{"formula": "TaGe2", "sg": "Fddd", "xc": "DFT (r2SCAN)", "longest Ge–X distance (X = first-shell neighbor) [Å]": 3.364}
{"formula": "ordered Ge0.5Si0.5O2", "sg": "No. 65", "case": "biaxial ε_∥ = -2%, (001) plane", "xc": "DFT (r2SCAN)", "longest Ge–X distance (X = first-shell neighbor) [Å]": 1.871, "strain along the (001) plane normal [%]": 1.210}
{"formula": "SrCa3Ge4", "sg": "Cm", "case": "+1% uniaxial strain along [100]", "xc": "DFT (r2SCAN)", "longest Ge–X distance (X = first-shell neighbor) [Å]": 2.610, "average lateral strain [%]": -0.220}
{"formula": "Si4Ge3Sn", "sg": "Cm", "case": "-1% biaxial strain in the (001) plane", "xc": "DFT (PBEsol)", "longest Ge–X distance (X = first-shell neighbor) [Å]": 2.592, "strain along the (001) plane normal [%]": 0.602}
{"formula": "K2GeBr4", "sg": "No. 12", "case": "biaxial ε_∥ = +1%, (001) plane", "xc": "DFT (r2SCAN)", "longest Ge–X distance (X = first-shell neighbor) [Å]": 2.865, "strain along the (001) plane normal [%]": -0.716}
{"formula": "epsilon1-Cu3Ge", "case": "biaxial ε_∥ = +2%, (010) plane", "xc": "DFT (r2SCAN)", "longest Ge–X distance (X = first-shell neighbor) [Å]": 2.687, "strain along the (010) plane normal [%]": -2.191}
{"formula": "ordered Pt3Si0.5Ge1.5", "sg": "No. 12", "case": "under uniaxial strain of +1.6% in the [100] direction", "xc": "DFT (r2SCAN)", "longest Ge–X distance (X = first-shell neighbor) [Å]": 2.623, "average lateral strain [%]": -0.614}
{"formula": "ordered TiTaSi0.25Ge0.75", "sg": "No. 38", "case": "biaxial ε_∥ = -1.2%, (100) plane", "xc": "DFT (PBEsol)", "longest Ge–X distance (X = first-shell neighbor) [Å]": 2.744, "strain along the (100) plane normal [%]": 0.533}
{"formula": "Si6CSn2Ge3", "sg": "No. 5", "case": "biaxial ε_∥ = +1.6%, (001) plane", "xc": "DFT (r2SCAN)", "longest Ge–X distance (X = first-shell neighbor) [Å]": 2.530, "strain along the (001) plane normal [%]": -0.896}
{"formula": "Ge2Sn4SiC", "sg": "No. 38", "case": "under uniaxial strain of -1.6% in the [100] direction", "xc": "DFT (r2SCAN)", "longest Ge–X distance (X = first-shell neighbor) [Å]": 2.074, "average lateral strain [%]": 0.451}
{"formula": "ordered BaSn0.5Ge0.5", "sg": "No. 38", "case": "biaxial ε_∥ = +2.25%, (001) plane", "xc": "DFT (r2SCAN)", "longest Ge–X distance (X = first-shell neighbor) [Å]": 2.857, "strain along the (001) plane normal [%]": -1.478}
{"formula": "VTaGe4", "sg": "No. 12", "case": "at p = 20 GPa", "xc": "DFT (r2SCAN)", "longest Ge–X distance (X = first-shell neighbor) [Å]": 3.334, "volumetric strain [%]": -9.857}
{"formula": "PtGe2", "sg": "No. 58", "case": "under uniaxial strain of +3.6% in the [001] direction", "xc": "DFT (r2SCAN)", "longest Ge–X distance (X = first-shell neighbor) [Å]": 2.536, "average lateral strain [%]": -0.937}